Task: estimate the DFT-PBEsol result for AgAuN4Te2 in P-1, #2 (+1.5% uniaxial strain along [010], other dimensions held) (remark: doubtful: a control may not isolate what it is meant to, or may not be quite as described).
Answer: calculated energy gap 0.4 eV

Q: What does LMBJ give for Pb2Sn2Se2TeS in Cm (-0.8% uniaxial strain along [010])?
A: The calculated energy gap is 0.6 eV.

Task: estimate the PBE0 result for BaGa2Se2Te2 in Cccm, #66.
Answer: calculated energy gap 2.5 eV

Q: What does DFT (LDA) give for Fe8Co2InSn in I4/mmm?
A: The calculated energy gap is 0.0 eV.

Task: estimate the HSE03+SOC result for the Pt-Au-Ag-Zn compound PtAuAgZn in P4mm, #99.
Answer: calculated energy gap 0.0 eV

Q: What does DFT-HSE06 give for TaNi2P2 in P-3m1?
A: The calculated energy gap is 0.0 eV.

Q: What does GW (G0W0@r2SCAN) give for GaAl4As4Sb in Imm2, #44?
A: The calculated energy gap is 1.9 eV.

Task: estimate the DFT-PBEsol result for In3GaAsPSb2 in Cm, #8 (-1% biaxial strain in the (001) plane).
Answer: calculated energy gap 0.0 eV

Q: What does PBEsol+D3(BJ) give for GaAl2PAs2 in P3m1 (at 4 GPa)?
A: The calculated energy gap is 1.1 eV.

Q: What does DFT-HSE06 give for Na2Ag2Br3I in P4/mmm, #123?
A: The calculated energy gap is 1.9 eV.

Task: estimate the DFT-HSE06 result for the Ca-Sc-Zn compound CaScZn4 in Pmmm, #47 (-1% biaxial strain in the (001) plane).
Answer: calculated energy gap 0.0 eV

Task: estimate the DFT-HSE06 result for Fr2WOCl5 in I4mm (+2% biaxial strain in the (001) plane).
Answer: calculated energy gap 0.0 eV

Q: What does rSCAN give for LuMgNO in P4/mmm (+3% biaxial strain in the (110) plane, other dimensions held)?
A: The calculated energy gap is 1.4 eV.

Q: What does DFT-r2SCAN give for cubic dimagnesium silicide (+2% biaxial strain in the (111) plane)?
A: The calculated energy gap is 0.3 eV.
When unstrained Mg2Si (antifluorite, Fm-3m) is measured, the band gap is 0.77 eV (0 K, indirect).

Task: estimate the DFT-PBEsol result for CsSnGaF6 in P1.
Answer: calculated energy gap 4.3 eV

Task: estimate the DFT-PBEsol result for the strontium calcium copper nitride SrCa2CuN in P4/mmm, #123.
Answer: calculated energy gap 0.0 eV

Task: estimate the DFT (LDA) result for the barium copper nickel germanide Ba2CuNiGe6 in Amm2, #38 (at 2 GPa).
Answer: calculated energy gap 0.0 eV

Q: What does HISS give for InSeS in P2_1/c, #14?
A: The calculated energy gap is 2.5 eV.

Q: What does M06 give for KAuH2 in Immm?
A: The calculated energy gap is 2.4 eV.

Task: estimate the DFT-r2SCAN result for the lanthanum titanium silicide LaTi2Si4 in I4/mmm, #139.
Answer: calculated energy gap 0.0 eV

Task: estimate the PBEsol+U result for the zinc cadmium telluride ZnCdTe2 in Pmn2_1, #31.
Answer: calculated energy gap 1.0 eV

Task: estimate the HSE12s result for the strontium gold copper silicide SrAuCuSi2 in F222, #22.
Answer: calculated energy gap 0.0 eV

Task: estimate the DFT-HSE06 result for Pt3Sn2S2 in R-3m.
Answer: calculated energy gap 0.0 eV

Task: estimate the DFT-HSE06 result for the calcium copper indium sulfide CaCu2InS4 in I-42m, #121.
Answer: calculated energy gap 0.0 eV

Task: estimate the LDA (VWN) result for β-Sn3N4 in P63/m (remark: doubtful: the gap is so narrow that the bands may be crossed or inverted).
Answer: calculated energy gap 0.1 eV
In the lab, Sn3N4 (γ, spinel, Fd-3m) shows a band gap of 1.6 eV (direct, approximate).

Task: estimate the DFT-HSE06 result for the zirconium palladium bismuth arsenide Zr3Pd4BiAs3 in I222, #23.
Answer: calculated energy gap 0.8 eV

Task: estimate the DFT-HSE06 result for CdY2ScN in P4/mmm (on the lattice of MgY2ScN).
Answer: calculated energy gap 0.0 eV

Q: What does WC give for the Sc-Cu-In compound ScCu4In in F-43m, #216?
A: The calculated energy gap is 0.0 eV.

Q: What does DFT-HSE06 give for the mercury phosphide HgP2 in Pna2_1, #33 (-1.5% uniaxial strain along [001])?
A: The calculated energy gap is 1.9 eV.

Task: estimate the HSE12s result for the Rh-Pd-Zn compound Rh2PdZn3 in P4/mmm, #123.
Answer: calculated energy gap 0.0 eV

Task: estimate the DFT-r2SCAN result for Cu2CdSiS2Te2 in Fmm2, #42.
Answer: calculated energy gap 0.7 eV

Task: estimate the DFT-r2SCAN result for the tungsten molybdenum aluminum carbide W3Mo3Al2C4 in P-3m1, #164.
Answer: calculated energy gap 0.0 eV